With r2SCAN, we obtain for GeSiO4 (P3121, trigonal) (temperature: 300) a maximum over directions of the r2SCAN lattice thermal conductivity (LTC) at room temperature of 9.41 W/(m·K), an average lattice thermal conductivity κL at room temperature without isotope scattering (Boltzmann transport equation, r2SCAN) of 6.37 W/(m·K), a four-phonon scattering rate of heat-carrying phonons normalized to their total rate at room temperature (Boltzmann equation, r2SCAN functional) of 23.4 %, a r2SCAN BTE mean free path Λ50 at 50% thermal conductivity accumulation at room temperature of 42.9 nm, a κL along a at room temperature (BTE, r2SCAN) of 4.77 W/(m·K) and a phonon thermal conductivity along b at room temperature from r²SCAN Boltzmann transport calculations of 4.77 W/(m·K). Calculations on scheelite-type barium tungsten oxide with B3LYP yield a high-frequency dielectric constant ε∞ of 3.07, a lowest zone-centre optical mode frequency of 67 cm-1 and a highest optical phonon frequency for q → 0 including the nonanalytic term of 937 cm-1. Calculations on rocksalt hafnium(III) nitride with r2SCAN yield a r.m.s. velocity on the Fermi surface of 11.34 10⁵ m/s, a plasma energy along the a direction of 9.34 eV, a Drude plasma frequency for E ∥ b of 9.34 eV and an unscreened plasma frequency along c of 9.34 eV. Calculations on Cu5In (P-62m) with r2SCAN yield a λ × mean-squared phonon energy from r2SCAN (SOC correction included, if any) of 59 meV² and a r2SCAN logarithmically averaged phonon energy ħω_log, with the spin-orbit coupling correction if any of 12.0 meV. With r2SCAN, from the optical spectrum, we obtain for La5Ge5Si2 (C2/m, monoclinic) an ωp,intra of 2.73 eV. Calculations on CaGdO2 (R-3m) with r2SCAN, with independent particles yield a film k at 193 nm of 0.57, a film n at 193 nm of 2.12 and a thickness needed to block 193 nm light to OD 3 of 183 nm. Calculations on VTaGeC (P-3m1, trigonal) with r2SCAN yield a volume of 13 Å³/atom. With r2SCAN+rVV10, we obtain for Bi2TeS2 (Pnma, orthorhombic) a D_calc of 6.78 g/cm^3, a formation energy with respect to competing phases of 55 meV atom⁻¹ and an atomisation energy per atom of 3.09 eV/atom.